compound & space group & system & functional & result \\
\hline
In3GaAl4SbAs7 & Pm & +2.4% biaxial strain in the (100) plane & HSE & calculated smallest direct gap 0.733 eV; total energy per atom referenced to zero strain 10.16 meV atom⁻¹; half-trace of the in-plane stress tensor (compression negative) 2.601 GPa \\
Lu6TeO12 & R-3 & on the lattice of Sc6TeO12 & GGA-PBEsol & calculated smallest direct gap 2.713 eV \\
RaCaScPO$_6$ & F$\bar{4}$3m & - & RS-DDH & calculated smallest direct gap 5.772 eV \\
Ga$_5$Al$_3$P$_8$ & R3m & - & GGA-PBEsol & calculated smallest direct gap 1.692 eV \\